Calculated properties

We ran ωB97X-D3(BJ) on the reaction of Ga(CH3)3 with HBr to form Ga(CH3)2Br and CH4 in the gas phase and found that its Δ‡S at 298 K and 1 bar (singlet PES, referenced to separated reactants) is -141.8 J/(mol K) and its ZPE(TS) − ΣZPE(isolated reactants) for the singlet path is 2.6 kJ/mol.

When the gas-phase protolysis Mo((CH3)3CN)2Cl2 + CH3OH → Mo((CH3)3CN)2(CH3O)Cl + HCl is calculated with ωB97X-D3(BJ), the Δ‡S at 298 K and 1 bar (singlet PES, referenced to separated reactants) is -166.6 J/(mol K) and the ZPE(TS) − ΣZPE(isolated reactants) for the singlet path is -9.0 kJ/mol.

When the gas-phase reaction HfCl4 + Si(OH)3(Si(OH)3) → Hf(Si(OH)3)Cl3 + SiCl(OH)3 (second reactant: a molecular model of an oxygen vacancy, which is an Si-Si bond; surface modeled: silica) is calculated with ωB97X-D3(BJ) (remark: another of the model's groups binds in the highest saddle, which may lie too low), the Δ‡S at 298 K and 1 bar (singlet PES, referenced to separated reactants) is -197.2 J/(mol K) and the ZPE(TS) − ΣZPE(isolated reactants) for the singlet path is 4.9 kJ/mol.

We ran ωB97X-D3(BJ) on the gas-phase protolysis WCl2I3 + HI → WClI4 + HCl and found that its doublet TS entropy relative to isolated reactants (T = 298 K, p = 1 bar) is -156.8 J/(mol K) and its ZPVE term in the enthalpy barrier for the doublet channel with respect to infinitely separated reactants is -2.3 kJ/mol.

When the gas-phase reaction HfCpCl3 + Si(OH)(OSiH3)3 → Hf(OH)Cl3 + Si(OSiH3)3(cyclo[CHCHCHCHCH]) (second reactant: a molecular model of a lone silanol; surface modeled: silica) is calculated with ωB97X-D3(BJ) (remark: another of the model's groups binds in the highest saddle, which may lie too low), the Δ‡S at 298 K and 1 bar (singlet PES, referenced to separated reactants) is -265.2 J/(mol K) and the ZPE(TS) − ΣZPE(isolated reactants) for the singlet path is 4.7 kJ/mol.

When the gas-phase protolysis TaH3Cp2 + HCl → TaH2Cp2Cl + H2 is calculated with ωB97X-D3(BJ), the Δ‡S at 298 K and 1 bar (singlet PES, referenced to separated reactants) is -128.0 J/(mol K) and the ZPE(TS) − ΣZPE(isolated reactants) for the singlet path is 4.4 kJ/mol.

We ran ωB97X-D3(BJ) on the gas-phase formation of RuH4(O) and SiH3F from RuH3(O)F and SiH4 via ligand exchange (remark: a species has a lower, rearranged form) and found that its Δ‡S at 298 K and 1 bar (singlet PES, referenced to separated reactants) is -145.7 J/(mol K) and its ZPE(TS) − ΣZPE(isolated reactants) for the singlet path is 8.2 kJ/mol.

When the gas-phase protolysis MoO2(acac)2 + H2O2 → MoO2(acac)(OOH) + Hacac (Hacac: acetylacetone (enol), acac: acetylacetonate) is calculated with ωB97X-D3(BJ), the Δ‡S at 298 K and 1 bar (singlet PES, referenced to separated reactants) is -170.5 J/(mol K) and the ZPE(TS) − ΣZPE(isolated reactants) for the singlet path is -4.2 kJ/mol.